evGW0@r2SCAN predicts that Ga7P2As2Sb3 (#8) has a calculated largest spacing between adjacent energy levels near the Fermi level of 0.838 eV and a calculated ε(lowest unoccupied) − ε(highest occupied) of 0.838 eV.